Formula & Symmetry & System & Functional & Remark & Result \\
\hline
unsupported 6-cation-layer HfO2 (111) slab cleaved from the monoclinic P21/c phase & - & gadolinium doping in the second cation plane, 2 Gd in place of Hf plus 1 O vacancy per 49 Å², bare surfaces & r2SCAN+rVV10 & not checked against measurements; the k-mesh can miss a band edge; 4f levels left out & ionisation energy I for the face near the dopant sites 6.35 eV; energy from the valence band maximum to the vacuum level at the far face 7.18 eV; electron affinity of the surface near the dopants 2.55 eV; electron affinity χ on the far side of the film 3.38 eV; theoretical VBM–CBM gap (counting any surface states) 3.80 eV \\
one Si atom on free-standing graphene with a six-atom hole (one ring) whose 6 rim atoms each carry one F & - & - & rev-vdW-DF2 on r2SCAN+rVV10 geometries & r2SCAN+rVV10 missed the one such barrier measured; partly strain, at r2SCAN+rVV10's lattice constant & energy at the translocation transition state referenced to the gas-phase atom -1.19 eV; relative energy of the penetration transition state, pristine-sheet adatom reference -0.51 eV \\
diamond cubic elemental silicon & - & Ag on a lattice site, charge +1, spin 1, about Cs symmetry, nucleus: Si with 4 Si at 2.34 to 2.38 Å, 6.09 Å from the atom with the most spin & r2SCAN on HSE06 geometries & the ground state is unsure; the isotropic part lacks core polarization & ²⁹Si Fermi contact term -4.11 MHz; b(²⁹Si) (A∥ = a + 2b) -1.34 MHz \\
HfZrO4 & Pc & Si on Hf's site next to a vacancy of O, on the O site with 2 Hf + 1 Zr neighbours at a mean 2.11 Å, net spin 0 μB at charge 0 and 1 μB at charge -1, in a metastable form at charge 0 & DFT (r2SCAN) & one vibration describes it poorly; from an extrapolated curve; such values missed their lab check & mean number of phonons emitted (Huang–Rhys factor) on relaxing in charge state -1 from the charge 0 geometry 30 \\
P-4m2 Si3Ge with 3.8×10²⁰ Tl atoms/cm³ occupying 1.04% of the Si positions & - & ordered alloy, periodic array of neutral dopants, site beside 2 Si and 2 Ge, at the undoped r2SCAN lattice, a competing form, moved to the site beside 4 Si, site symmetry -42m & DFT (r2SCAN) & not checked against measurements & ΔE relative to the preferred form with site symmetry mm2 0.16 eV; avg. NN bond length at the Tl atom 2.532 angstrom; Tl off-centering distance 0.00 angstrom \\
Zn4SeS3 & P-43m & W on Zn's site, an ordered alloy & DD-RSH-CAM & - & zero-phonon line for electron capture in charge state +2 1.99 eV; Franck–Condon shift for electron capture at charge +2 0.46 eV; average phonon energy for electron capture in charge state +2 33 meV; lower bound to the Huang-Rhys S factor for electron capture at a centre in charge state +2 14.2; classical barrier for electron capture by multiphonon emission at a center of charge +2 1.26 eV; peak photon energy emitted if electron capture by the +2 charge state is radiative 1.53 eV \\
vacant O site in amorphous In–Ga–Zn oxide (In:Ga:Zn = 2:1:2) & - & average of all samples & DD-PBE0 + transition-state theory with r2SCAN prefactors & a learned potential made the glass; not checked against measurements & log10 D_eff [cm²/s] (T = 100 °C, EF = CBM, trapping at q = 0) -23.5 \\
cleavage of the Si–O bond in Si(OH)F2-OH by aqueous H2PO4⁻ & - & 1 M etchant, 3 more waters treated explicitly, associative channel & LC-ωPBE-D3(BJ)/SMD//B3LYP-D4 & this method missed its lab check & activation free energy at 25 °C (largest rise from the reactants or any earlier minimum) 41.4 kJ/mol; common logarithm of the transition-state theory (TST) rate per bond per second in 1 molar etchant at 25 °C 5.5 \\
InAs:Sc (F-43m, N_Sc = 5.6×10²⁰ cm⁻³, 3.12% of In sites) & - & ordered doping with neutral centers, lattice parameters constrained to undoped r2SCAN+rVV10 values, excluding spin-orbit coupling & LAK on r2SCAN geometries & not checked against measurements & valence-band shift ΔEv relative to the undoped crystal, aligned at the host cores -0.070 eV; remaining spectral weight at the top of the valence band 95 %; Sc character at the top of the valence band 2.9 %; CBM energy of the doped crystal relative to the pristine CBM, after alignment at the host cores 0.086 eV; spectral weight retained by the conduction band edge 96 %; proportion of the CBM wavefunction residing on Sc 0.4 % \\
α-cristobalite SiO2(101) with 4.9 single silanols per nm² & - & N atom (in C6H18N3Ta; bonded to 2 C and Ta; one of 3 alike) of the adsorbed product of the step O-Ta(NMe2)4* + H → O-Ta(NMe2)3* + HNMe2 (earlier: Ta(NMe2)5 binds at O-H and loses NMe2 as HNMe2), coverage 0.61 per nm² & HSE06 ΔSCF on r2SCAN+rVV10 geometries & its lab check passed, but had no case like this; the product may have lower forms & binding energy Eb of the nitrogen 1s level with respect to the vacuum level of the surface without adsorbates (calibrated to one measured line) 403.79 eV \\
zincblende zinc(II) sulfide & - & interstitial K & hybrid DFT (HSE06) & a lower state may be missing; the host's gap may be too narrow; this method missed its lab check & transition level ε(+1/0) measured from the VBM 3.04 eV; transition level ε(+1/0) measured down from the CBM 0.34 eV \\
trimolybdenum silicide & Pm-3n & V_Si–Ar complex, Ar at a site neighboring 12 Mo & DFT (r2SCAN) & rough, from a coarse k-mesh & trace of the relaxation volume tensor 7.3 Å^3 \\